Simulation summary

r2SCAN gives tetragonal MoWSi4(0 0 1) surface (space group No. 123) a surface energy per unit area of 2.58 J/m2.

HSE06 predicts that rhombohedral CdBiO3 (space group No. 146) has a calculated VBM–CBM gap of 1.78 eV.

r2SCAN gives orthorhombic Ni3Dy2Si5 (space group No. 72) (remark: 4f moments left out) a total magnetic moment per atom of 0.00 μB per atom.

r2SCAN predicts that monoclinic In2Ti5 (space group No. 11) has a density of 6.03 g/cm^3, an E_hull (compound itself excluded from the hull) of 12 meV/atom, a cohesive energy per atom of 4.23 eV atom⁻¹ and a DOS at the Fermi level of 0.50 per eV per atom.

HSE06 predicts that tetragonal Hf3Ba4S10 (space group No. 139) has a calculated VBM–CBM gap of 1.44 eV.

r2SCAN predicts that tetragonal Ir5Ru3 (space group No. 119) has a cell volume per atom of 13.9 A^3/atom.

r2SCAN predicts that trigonal CoZr3(10-13) surface (space group No. 164) has an electron work function of 3.48 eV.

r2SCAN+U+rVV10 gives perovskite VNdO3(0 1 0) surface a surface energy per unit area of 1.80 J/m2.